First-principles data

At the r2SCAN+rVV10 level, RbAc2CuS4 (Cmcm) shows an occupied Ac 5f band center relative to the valence band maximum of -2.73 eV, a 3p orbital population per S atom (occupied states) of 4.8 and an occupied S 3p band center relative to the valence band maximum of -2.40 eV.